Computed values

VIr3 in Pm-3m, +1.5% uniaxial strain along [001] by PBEsol => electronic DOS in a window of about ±0.2 eV centered on the Fermi energy 0.565 states/eV per atom, Fermi-surface average of v_F 4.687 10⁵ m/s, strain energy E_s 4.023 meV/atom, uniaxial stress σ (positive in tension) 6.346 GPa
tungsten molybdenum oxide (WMoO₄) in Cmmm, orthorhombic, -2.25% uniaxial strain along [001], other dimensions held by HSE06 => electronic DOS in a window of about ±0.2 eV centered on the Fermi energy 0.210 states/eV per atom